Relaxed structures from a DFT study of CH2C(O)CHC(CH2)O adsorbed on Rh(100)

They can include metastable forms and reference structures, such as a clean host or a free molecule. Learned potentials proposed many of the starting structures, and made any amorphous part.

A slab (C5H5O2Rh80), relaxed in rev-vdW-DF2 with the first 48 atoms held:
92
Lattice="10.7803 0 0 0 10.7803 0 0 0 22.5" pbc="T T F"
Rh 0 0 6
Rh 2.695 0 6
Rh 5.39 0 6
Rh 8.085 0 6
Rh 0 2.695 6
Rh 2.695 2.695 6
Rh 5.39 2.695 6
Rh 8.085 2.695 6
Rh 0 5.39 6
Rh 2.695 5.39 6
Rh 5.39 5.39 6
Rh 8.085 5.39 6
Rh 0 8.085 6
Rh 2.695 8.085 6
Rh 5.39 8.085 6
Rh 8.085 8.085 6
Rh 1.347 1.347 7.906
Rh 4.043 1.347 7.906
Rh 6.738 1.347 7.906
Rh 9.433 1.347 7.906
Rh 1.347 4.043 7.906
Rh 4.043 4.043 7.906
Rh 6.738 4.043 7.906
Rh 9.433 4.043 7.906
Rh 1.347 6.738 7.906
Rh 4.043 6.738 7.906
Rh 6.738 6.738 7.906
Rh 9.433 6.738 7.906
Rh 1.347 9.433 7.906
Rh 4.043 9.433 7.906
Rh 6.738 9.433 7.906
Rh 9.433 9.433 7.906
Rh 0 0 9.811
Rh 2.695 0 9.811
Rh 5.39 0 9.811
Rh 8.085 0 9.811
Rh 0 2.695 9.811
Rh 2.695 2.695 9.811
Rh 5.39 2.695 9.811
Rh 8.085 2.695 9.811
Rh 0 5.39 9.811
Rh 2.695 5.39 9.811
Rh 5.39 5.39 9.811
Rh 8.085 5.39 9.811
Rh 0 8.085 9.811
Rh 2.695 8.085 9.811
Rh 5.39 8.085 9.811
Rh 8.085 8.085 9.811
Rh 4.045 1.343 11.734
Rh 6.733 1.343 11.736
Rh 9.419 1.33 11.736
Rh 1.344 1.351 11.716
Rh 1.343 4.039 11.716
Rh 4.045 4.047 11.734
Rh 6.733 4.048 11.736
Rh 9.418 4.061 11.736
Rh 1.349 6.731 11.712
Rh 4.052 6.74 11.738
Rh 6.744 6.738 11.745
Rh 9.424 6.753 11.747
Rh 1.35 9.44 11.712
Rh 4.051 9.431 11.738
Rh 6.745 9.433 11.745
Rh 9.424 9.418 11.747
Rh 0.022 0.007 13.547
Rh 2.681 0.005 13.546
Rh 2.686 2.695 13.547
Rh 5.383 2.695 13.548
Rh 8.087 2.696 13.544
Rh 0.021 5.383 13.547
Rh 2.681 5.385 13.546
Rh 0.045 8.085 13.541
Rh 2.67 8.085 13.538
Rh 5.352 0.025 13.638
Rh 8.113 0.076 13.618
Rh 0.003 2.695 13.552
Rh 8.111 5.316 13.619
Rh 5.351 5.367 13.638
Rh 5.322 8.087 13.605
Rh 8.191 8.086 13.668
O 7.687 6.678 15.227
O 7.69 9.499 15.227
C 6.386 6.788 15.517
C 6.388 9.392 15.518
C 5.635 5.575 15.736
C 5.757 8.091 15.679
C 5.64 10.606 15.736
H 6.232 0.688 16.059
H 6.228 4.715 16.063
H 4.666 5.684 16.232
H 4.805 8.093 16.219
H 4.671 10.499 16.235

A slab (C5H5O2Rh80), relaxed in rev-vdW-DF2 with the first 48 atoms held:
92
Lattice="10.7803 0 0 0 10.7803 0 0 0 22.5" pbc="T T F"
Rh 0 0 6
Rh 2.695 0 6
Rh 5.39 0 6
Rh 8.085 0 6
Rh 0 2.695 6
Rh 2.695 2.695 6
Rh 5.39 2.695 6
Rh 8.085 2.695 6
Rh 0 5.39 6
Rh 2.695 5.39 6
Rh 5.39 5.39 6
Rh 8.085 5.39 6
Rh 0 8.085 6
Rh 2.695 8.085 6
Rh 5.39 8.085 6
Rh 8.085 8.085 6
Rh 1.347 1.347 7.906
Rh 4.043 1.347 7.906
Rh 6.738 1.347 7.906
Rh 9.433 1.347 7.906
Rh 1.347 4.043 7.906
Rh 4.043 4.043 7.906
Rh 6.738 4.043 7.906
Rh 9.433 4.043 7.906
Rh 1.347 6.738 7.906
Rh 4.043 6.738 7.906
Rh 6.738 6.738 7.906
Rh 9.433 6.738 7.906
Rh 1.347 9.433 7.906
Rh 4.043 9.433 7.906
Rh 6.738 9.433 7.906
Rh 9.433 9.433 7.906
Rh 0 0 9.811
Rh 2.695 0 9.811
Rh 5.39 0 9.811
Rh 8.085 0 9.811
Rh 0 2.695 9.811
Rh 2.695 2.695 9.811
Rh 5.39 2.695 9.811
Rh 8.085 2.695 9.811
Rh 0 5.39 9.811
Rh 2.695 5.39 9.811
Rh 5.39 5.39 9.811
Rh 8.085 5.39 9.811
Rh 0 8.085 9.811
Rh 2.695 8.085 9.811
Rh 5.39 8.085 9.811
Rh 8.085 8.085 9.811
Rh 6.731 1.353 11.719
Rh 9.436 1.354 11.733
Rh 1.343 4.033 11.737
Rh 4.026 4.046 11.743
Rh 6.741 4.042 11.72
Rh 1.354 6.731 11.734
Rh 4.056 6.724 11.715
Rh 6.748 6.733 11.717
Rh 9.44 6.742 11.73
Rh 1.353 9.433 11.736
Rh 4.031 9.435 11.746
Rh 6.731 9.438 11.72
Rh 9.425 9.445 11.718
Rh 1.343 1.33 11.753
Rh 4.023 1.33 11.752
Rh 9.454 4.068 11.758
Rh 8.058 0.008 13.539
Rh 5.41 5.383 13.544
Rh 5.431 8.085 13.54
Rh 8.077 8.088 13.538
Rh 10.761 8.114 13.548
Rh 5.401 0.004 13.554
Rh 2.697 2.681 13.555
Rh 5.394 2.693 13.553
Rh 8.078 2.702 13.552
Rh 10.773 2.702 13.553
Rh 2.729 5.327 13.61
Rh 8.081 5.398 13.557
Rh 10.751 5.422 13.648
Rh 2.797 8.032 13.621
Rh 10.701 0.011 13.653
Rh 2.691 10.765 13.665
O 1.367 5.957 15.226
C 1.697 7.26 15.452
C 0.606 8.246 15.558
C 0.876 9.708 15.614
O 2.107 10.171 15.556
C 3.079 7.546 15.694
C 10.573 10.64 15.784
H 3.717 6.677 15.882
H 10.486 7.903 16.087
H 9.609 10.243 16.116
H 0.063 0.84 16.188
H 3.343 8.472 16.205

A slab (C5H5O2Rh80), relaxed in rev-vdW-DF2 with the first 48 atoms held:
92
Lattice="10.7803 0 0 0 10.7803 0 0 0 22.5" pbc="T T F"
Rh 0 0 6
Rh 2.695 0 6
Rh 5.39 0 6
Rh 8.085 0 6
Rh 0 2.695 6
Rh 2.695 2.695 6
Rh 5.39 2.695 6
Rh 8.085 2.695 6
Rh 0 5.39 6
Rh 2.695 5.39 6
Rh 5.39 5.39 6
Rh 8.085 5.39 6
Rh 0 8.085 6
Rh 2.695 8.085 6
Rh 5.39 8.085 6
Rh 8.085 8.085 6
Rh 1.347 1.347 7.906
Rh 4.043 1.347 7.906
Rh 6.738 1.347 7.906
Rh 9.433 1.347 7.906
Rh 1.347 4.043 7.906
Rh 4.043 4.043 7.906
Rh 6.738 4.043 7.906
Rh 9.433 4.043 7.906
Rh 1.347 6.738 7.906
Rh 4.043 6.738 7.906
Rh 6.738 6.738 7.906
Rh 9.433 6.738 7.906
Rh 1.347 9.433 7.906
Rh 4.043 9.433 7.906
Rh 6.738 9.433 7.906
Rh 9.433 9.433 7.906
Rh 0 0 9.811
Rh 2.695 0 9.811
Rh 5.39 0 9.811
Rh 8.085 0 9.811
Rh 0 2.695 9.811
Rh 2.695 2.695 9.811
Rh 5.39 2.695 9.811
Rh 8.085 2.695 9.811
Rh 0 5.39 9.811
Rh 2.695 5.39 9.811
Rh 5.39 5.39 9.811
Rh 8.085 5.39 9.811
Rh 0 8.085 9.811
Rh 2.695 8.085 9.811
Rh 5.39 8.085 9.811
Rh 8.085 8.085 9.811
Rh 4.034 1.331 11.744
Rh 6.744 1.347 11.742
Rh 1.359 1.359 11.704
Rh 9.431 1.352 11.728
Rh 1.331 4.034 11.743
Rh 4.046 4.046 11.723
Rh 9.431 4.041 11.736
Rh 1.347 6.744 11.742
Rh 6.726 6.726 11.722
Rh 9.431 6.735 11.726
Rh 1.352 9.431 11.728
Rh 4.041 9.432 11.736
Rh 6.735 9.431 11.726
Rh 9.427 9.427 11.726
Rh 6.756 4.019 11.753
Rh 4.019 6.756 11.753
Rh 2.706 2.707 13.546
Rh 10.779 5.397 13.549
Rh 8.067 8.066 13.535
Rh 5.398 10.779 13.549
Rh 0.018 0.017 13.561
Rh 2.733 0.049 13.617
Rh 0.049 2.734 13.616
Rh 5.383 2.692 13.558
Rh 8.074 2.693 13.641
Rh 2.692 5.383 13.558
Rh 5.387 5.387 13.557
Rh 8.081 5.394 13.551
Rh 2.693 8.075 13.641
Rh 5.394 8.081 13.551
Rh 10.735 8.068 13.604
Rh 8.068 10.735 13.605
O 9.621 2.155 15.282
O 2.154 9.624 15.285
C 9.715 0.822 15.495
C 0.821 9.717 15.495
C 0.301 0.302 15.611
C 8.468 0.111 15.675
C 0.111 8.469 15.674
H 1.059 1.062 15.831
H 7.659 0.742 16.063
H 0.743 7.66 16.062
H 9.906 8.517 16.145
H 8.518 9.906 16.146

A slab (C5H5O2Rh80), relaxed in rev-vdW-DF2 with the first 48 atoms held:
92
Lattice="10.7803 0 0 0 10.7803 0 0 0 22.5" pbc="T T F"
Rh 0 0 6
Rh 2.695 0 6
Rh 5.39 0 6
Rh 8.085 0 6
Rh 0 2.695 6
Rh 2.695 2.695 6
Rh 5.39 2.695 6
Rh 8.085 2.695 6
Rh 0 5.39 6
Rh 2.695 5.39 6
Rh 5.39 5.39 6
Rh 8.085 5.39 6
Rh 0 8.085 6
Rh 2.695 8.085 6
Rh 5.39 8.085 6
Rh 8.085 8.085 6
Rh 1.347 1.347 7.906
Rh 4.043 1.347 7.906
Rh 6.738 1.347 7.906
Rh 9.433 1.347 7.906
Rh 1.347 4.043 7.906
Rh 4.043 4.043 7.906
Rh 6.738 4.043 7.906
Rh 9.433 4.043 7.906
Rh 1.347 6.738 7.906
Rh 4.043 6.738 7.906
Rh 6.738 6.738 7.906
Rh 9.433 6.738 7.906
Rh 1.347 9.433 7.906
Rh 4.043 9.433 7.906
Rh 6.738 9.433 7.906
Rh 9.433 9.433 7.906
Rh 0 0 9.811
Rh 2.695 0 9.811
Rh 5.39 0 9.811
Rh 8.085 0 9.811
Rh 0 2.695 9.811
Rh 2.695 2.695 9.811
Rh 5.39 2.695 9.811
Rh 8.085 2.695 9.811
Rh 0 5.39 9.811
Rh 2.695 5.39 9.811
Rh 5.39 5.39 9.811
Rh 8.085 5.39 9.811
Rh 0 8.085 9.811
Rh 2.695 8.085 9.811
Rh 5.39 8.085 9.811
Rh 8.085 8.085 9.811
Rh 1.343 1.349 11.716
Rh 4.046 1.343 11.731
Rh 6.735 1.345 11.737
Rh 9.416 1.327 11.74
Rh 1.349 4.037 11.713
Rh 9.428 4.046 11.716
Rh 4.053 4.053 11.745
Rh 1.347 6.735 11.712
Rh 4.051 6.734 11.737
Rh 6.743 6.737 11.737
Rh 9.42 6.753 11.742
Rh 1.348 9.437 11.716
Rh 4.052 9.43 11.736
Rh 6.748 9.431 11.748
Rh 9.431 9.428 11.739
Rh 6.724 4.057 11.752
Rh 0.018 0.003 13.548
Rh 2.68 0.004 13.544
Rh 2.685 2.692 13.547
Rh 8.09 2.695 13.541
Rh 0.026 5.382 13.537
Rh 2.668 5.387 13.546
Rh 0.025 8.083 13.542
Rh 2.671 8.087 13.536
Rh 5.35 0.033 13.642
Rh 8.114 0.055 13.616
Rh 0.004 2.696 13.55
Rh 5.383 2.691 13.552
Rh 8.148 5.322 13.601
Rh 5.338 8.096 13.597
Rh 5.339 5.371 13.656
Rh 8.137 8.017 13.687
O 7.649 9.526 15.236
C 7.753 6.747 15.404
C 6.34 9.491 15.532
H 8.011 5.656 15.576
C 6.296 6.913 15.571
O 5.556 5.837 15.665
C 5.658 8.214 15.694
C 5.649 10.734 15.747
H 6.275 0.804 16.035
H 8.392 7.333 16.079
H 4.682 8.229 16.188
H 4.682 10.675 16.257
